Crystal	Method	Remark	Base-10 logarithm of the high-pressure-limit probability of reaction per collision at 100 °C	Base-10 logarithm of the high-pressure-limit probability of reaction per collision at 200 °C	Base-10 logarithm of the high-pressure-limit probability of reaction per collision at 300 °C	Base-10 logarithm of the high-pressure-limit probability of reaction per collision at 400 °C
reaction Nb(CH3)3Cl2(g) + SiH4(g) → Nb(SiH3)(CH3)2Cl2(g) + CH4(g)	transition-state theory with Eckart tunneling on ωB97M-V//ωB97X-D3(BJ)	not checked against measurements	-20.3	-17.0	-14.7	-13.1